Within DFT-HSE06, monoclinic W2AlGaSe8 in No. 8 (remark: doubtful: it includes the strain energy of another functional's geometry) is found to have an energy relative to the composition-weighted average of WAlSe4 and WGaSe4 in their C2/m forms of -0.134 meV/atom.

Within DFT-HSE06, the (111) surface of Hf6Al2N in Fm-3m (20.1 Å film) (remark: doubtful: it includes the strain energy of another functional's geometry) is found to have a γ_surf of 1.96 J/m2.

Within vdW-DF2, Hf4ZrTiN6 in P3 is found to have a DOS near EF (about ±0.4 eV) of 0.294 states/eV per atom.

A substitutional lead impurity at the silicon site (site 2 of 2) in tetragonal CaZrMn4Si4 in No. 123 (1 in 16) was studied in DFT (LDA), where its DOS near EF (about ±0.4 eV) equals 0.574 states/eV per atom, its total magnetization of the cell equals 31.34 μ_B and its maximum spin magnetic moment on a single atom equals 2.236 μ_B.